1. ordered Hf0.5Zr0.5O2 [P21, monoclinic], bromine-for-oxygen substitution, ordered alloy, Wyckoff position 2a, neighbors: 2 Zr + 1 Hf + 1 O, mean distance 2.21 Å: hybrid DFT (HSE06) (remark: this charge state isn't settled) distance from the Br atom to its nearest neighbour, Zr (charge -2) 2.51 Å, displacement of the Br atom from the lattice site (charge -2) 0.29 Å, distance from the Br atom to its nearest neighbour, Zr (charge -3) 2.49 Å, displacement of the Br atom from the lattice site (charge -3) 0.28 Å